Computed values

We ran r²SCAN on Be on Ga's site next to a vacancy of As in CuAu-I ordered InGaAs2 [P-4m2] (In and Ga in alternate (001) planes (the real alloy is mostly random), charge 0) (remark: the vacancy's electrons may be shared out unevenly) and found that its Bader charge of As (mean over 2 atoms 2.8 Å from the defect's centre) is -1.05 e, its Bader charge of As (one atom 2.9 Å from the defect's centre) is -1.06 e, its Bader charge of In (mean over 2 atoms 3.1 Å from the defect's centre) is 0.50 e, its Bader charge of Ga (one atom 3.9 Å from the defect's centre) is 0.60 e, its Bader charge of Ga (mean over 2 atoms 4.2 Å from the defect's centre) is 0.68 e and its Bader charge of As (mean over 2 atoms 4.2 Å from the defect's centre) is -0.67 e. When interstitial Ni in zinc-blende GaAs [F-43m] (charge 0) is calculated with r²SCAN, the Bader charge of As (one atom 4.6 Å from the defect's centre) is -0.65 e and the Bader charge of Ga (mean over 3 atoms 4.7 Å from the defect's centre) is 0.68 e.